PBEsol predicts that CoNiAl2 (space group P4/mmm) (on the lattice of CoNiZn2) has a wavenumber of the lowest-lying optical phonon at the Brillouin zone centre (negative if imaginary) of 157.3 cm-1.